Simulation summary

compound  symmetry  case  method  substitution energy E_sub [eV]
Ca3InPt8  R3m, No. 160  tin-on-indium substitution (Sn_In), substitution level 1/4  PET-OMAD-S (machine-learned potential)  0.19
Ga5In4Zn  P1, No. 1  thallium-on-gallium substitution (Tl_Ga) (site 2 of 5), substitution level 1/15  HSE  0.15